Simulation summary

formula & space group & method & remark & min. optical phonon freq. at Γ (imag. as negative) [1/cm] \\
\hline
CrPdNi4 & F-43m & PET-OMat-S (machine-learned potential) & not the ground state & 50.66 \\